Calculated properties

Task: estimate the r²SCAN+rVV10 result for a t-HfO<sub>2</sub> (001) slab in vacuum (P42/nmc, 6 cation layers) (hkl in the 3.6 × 3.6 × 5.2 Å cell setting, 4 H<sub>2</sub>O/25 Å² adsorbed on each face) (remark: not checked against measurements; it may have no barrier to the lower form; only metastable).
Answer: layer-averaged cation Bader charge (cation layer 1 from the surface, mean of top and bottom) 2.67 e, layer-averaged cation Bader charge (cation layer 2 from the surface, mean of top and bottom) 2.67 e and layer-averaged cation Bader charge (cation layer 3 from the surface, mean of top and bottom) 2.67 e

Task: estimate the r²SCAN+rVV10 result for a free-standing (010) film of 6 cation layers cut from antipolar orthorhombic (Pbca) Hf0.5Zr0.5O2 (indexed on a 10.0 × 5.2 × 5.1 Å cell, Hf and Zr in alternate planes, with 2 × (O replaced by NH) on each face per 51 Å² cell) (remark: not checked against measurements; sensitive to the arrangement of H).
Answer: average Bader charge per cation in cation layer 1 from the higher-E<sub>vac</sub> surface 2.56 e, average Bader charge per cation in cation layer 2 from the higher-E<sub>vac</sub> surface 2.64 e, average Bader charge per cation in cation layer 3 from the higher-E<sub>vac</sub> surface 2.67 e, average Bader charge per cation in cation layer 4 from the higher-E<sub>vac</sub> surface 2.67 e, average Bader charge per cation in cation layer 5 from the higher-E<sub>vac</sub> surface 2.64 e and average Bader charge per cation in cation layer 6 from the higher-E<sub>vac</sub> surface 2.56 e

Q: What does r²SCAN+rVV10 give for a free-standing (110) film of 10 cation layers cut from zinc blende (F-43m) ZnO (hkl for a 4.5 × 4.5 × 4.5 Å cell, 2×2 in-plane cell, +3 H<sub>2</sub>O per face per 58 Å²) (remark: not checked against measurements)?
A: The layer-averaged cation Bader charge (cation layer 1 from the surface, mean of top and bottom) is 1.30 e, the layer-averaged cation Bader charge (cation layer 2 from the surface, mean of top and bottom) is 1.27 e, the layer-averaged cation Bader charge (cation layer 3 from the surface, mean of top and bottom) is 1.26 e, the layer-averaged cation Bader charge (cation layer 4 from the surface, mean of top and bottom) is 1.26 e and the layer-averaged cation Bader charge (cation layer 5 from the surface, mean of top and bottom) is 1.26 e.

Task: estimate the r²SCAN+rVV10 result for a free-standing (111) film of 5 cation layers cut from cubic (Fm-3m) ZrO2 (with 1 HF taken up on each face per 45 Å² cell) (remark: not checked against measurements; the film left that phase as it relaxed, and what it became depends on the search).
Answer: layer-averaged cation Bader charge (cation layer 1 from the surface, mean of top and bottom) 2.68 e, layer-averaged cation Bader charge (cation layer 2 from the surface, mean of top and bottom) 2.69 e and layer-averaged cation Bader charge (cation layer 3 from the surface, mean of top and bottom) 2.69 e